First-principles data

When Ta2Zn3Ga14Ge (R-3m) is calculated with r2SCAN, for the best-conducting or the mean polarisation, the Epl of the lowest plasmon mode (best-conducting or average polarization) is 14.85 eV.
When Sr2IrAl (R3m) is calculated with r2SCAN+rVV10, from the Fermi surface, the directionally averaged Drude plasma energy is 3.36 eV.
We ran Meep, on r2SCAN on Sc2Hf2C2NCl2 (P-3m1) (gap: HSE06, wavelength: 193, period: 100, width: 30, height: 150) and found that its wire-grid extinction ratio (ER) at λ = 193 nm is 34.8 dB and its optical transmission through the wire-grid polarizer (WGP) at 193 nm is 26 %.
We ran r²SCAN on ZnMoN2 (P6_3/mmc) and found that its magnetization M is 0.00 μ_B/atom.
When ordered Mg0.5Cd0.5P2 (Pc) is calculated with r²SCAN, the D_calc is 3.10 g/cm3, the energy relative to competing phases is 29 meV atom⁻¹ and the cohesive energy Ec is 3.06 eV per atom.
When MgNb2O4 (Pnnm) (gap: G0W0, wavelength: 1550, thickness: 500) is calculated with r2SCAN with independent particles and G0W0's gap, at 1550 nm, the index of refraction at λ = 1550 nm (if hν is below the direct bandgap) is 2.81 and the refractive-index anisotropy Δn at 1550 nm (when below the direct energy gap) is 1.006.
When KZnCrO4F (Pna2_1) is calculated with r²SCAN, the D_calc is 3.24 g/cm3, the energy relative to competing phases is -2 meV atom⁻¹ and the cohesive energy Ec is 4.36 eV per atom.
When CaTe2 (Pa-3) is calculated with r²SCAN, the shear modulus G is 12 GPa and the modulus of elasticity in tension is 33 GPa.